A C atom (bonded to 1 C at 1.53 Å and 3 Si at 1.94 to 1.99 Å; 1.7 Å from the defect's centre; 5.4 Å into the 4H-SiC from the interface) at a Si vacancy (charge +2; 5.3 Å into the 4H-SiC from the interface) in a stack of SiO2 on 4H-SiC(11-20) was studied in HSE (remark: one small model of the interface; atoms move off their sites), where its ground-state IAO charge of C equals -0.74 e.